1. IGZO (space group P2/m), F interstitial paired with an Al-for-Ga substitution, ordered cation sublattice, most stable configuration taken separately for each charge state: HSEsol (remark: not checked against measurements) lowest diagonal component of the elastic dipole tensor in its principal axes, for charge state -1 and a Fermi level at the valence band edge (positive if it swells the crystal) -2.3 eV, elastic dipole tensor, middle principal component, q = -1, E_F at VBM, positive if the defect expands the lattice 6.4 eV, P_max(q = -1, E_F = E_VBM), largest eigenvalue of the elastic dipole tensor (positive = expansion) 11.7 eV
2. hexagonal lanthanum oxide (space group P-3m1), Si-for-La substitution paired with a F-for-O substitution, lowest-energy configuration for each charge state: r²SCAN (remark: not checked against measurements) lowest diagonal component of the elastic dipole tensor in its principal axes, for charge state +2 and a Fermi level at the valence band edge (positive if it swells the crystal) -12.6 eV, elastic dipole tensor, middle principal component, q = +2, E_F at VBM, positive if the defect expands the lattice -9.8 eV, P_max(q = +2, E_F = E_VBM), largest eigenvalue of the elastic dipole tensor (positive = expansion) 5.8 eV
3. θ-tantalum nitride, S-for-N substitution: r²SCAN (remark: a doubtful electronic state; not checked against measurements) minimum principal component of the elastic dipole tensor (positive = expansive) 19.4 eV, intermediate eigenvalue of the elastic dipole tensor (positive for lattice expansion) 19.4 eV, elastic dipole tensor, max. principal value (> 0 for expansion) 21.4 eV
4. ferroelectric orthorhombic hafnium oxide, H interstitial paired with an Al-for-Hf substitution, lowest-energy configuration for each charge state: r²SCAN (remark: not checked against measurements) lowest principal value of the force dipole tensor at defect charge q = 0 (positive when it dilates the crystal) -8.9 eV, intermediate eigenvalue of the elastic dipole tensor in charge state 0 (positive for lattice expansion) -3.3 eV, highest principal component of the elastic dipole tensor, P_max (charge state 0, positive for expansion of the host) 7.6 eV
5. α-alumina, interstitial O paired with a Cl-for-O substitution, lowest-energy configuration for each charge state: HSE06 (remark: not checked against measurements) lowest diagonal component of the elastic dipole tensor in its principal axes, for charge state -1 and a Fermi level at the valence band edge (positive if it swells the crystal) 20.3 eV, elastic dipole tensor, middle principal component, q = -1, E_F at VBM, positive if the defect expands the lattice 38.5 eV, P_max(q = -1, E_F = E_VBM), largest eigenvalue of the elastic dipole tensor (positive = expansion) 46.0 eV
6. wurtzite aluminum nitride (space group P6_3mc), Ti-for-Al substitution, lowest-energy configuration for each charge state: r²SCAN (remark: not checked against measurements) lowest diagonal component of the elastic dipole tensor in its principal axes, for charge state -1 and a Fermi level at the valence band edge (positive if it swells the crystal) -1.0 eV, elastic dipole tensor, middle principal component, q = -1, E_F at VBM, positive if the defect expands the lattice 15.4 eV, P_max(q = -1, E_F = E_VBM), largest eigenvalue of the elastic dipole tensor (positive = expansion) 15.4 eV
7. anatase titanium dioxide (space group I4_1/amd), N-for-O substitution, lowest-energy configuration for each charge state: r²SCAN (remark: not checked against measurements) lowest diagonal component of the elastic dipole tensor in its principal axes, for charge state -1 and a Fermi level at the valence band edge (positive if it swells the crystal) 0.3 eV, elastic dipole tensor, middle principal component, q = -1, E_F at VBM, positive if the defect expands the lattice 2.5 eV, P_max(q = -1, E_F = E_VBM), largest eigenvalue of the elastic dipole tensor (positive = expansion) 6.1 eV
8. monoclinic zirconia, Si interstitial, at the global minimum of its migration energy profile: HSE06 (remark: not checked against measurements) lowest diagonal component of the elastic dipole tensor in its principal axes, for charge state +4 and a Fermi level at the valence band edge (positive if it swells the crystal) 1.7 eV, elastic dipole tensor, middle principal component, q = +4, E_F at VBM, positive if the defect expands the lattice 15.1 eV, P_max(q = +4, E_F = E_VBM), largest eigenvalue of the elastic dipole tensor (positive = expansion) 22.8 eV